Computed values

| Formula | Symmetry | Theory | Remark | Energy of mixing from AgIBr2 and AgClBr2 in the C2/m structure [meV/atom] |
|---|---|---|---|---|
| monoclinic Ag$_{3}$Br$_{6}$ClI$_{2}$ | C2/m, no. 12 | r2SCAN+D3(BJ) | doubtful: it includes the strain energy of another functional's geometry | 4.646 |